According to LAK, tetragonal YAu2SnAl in #129 (lattice fixed to that of YAu2GaAl) has a theoretical band-gap energy of 0.00 eV.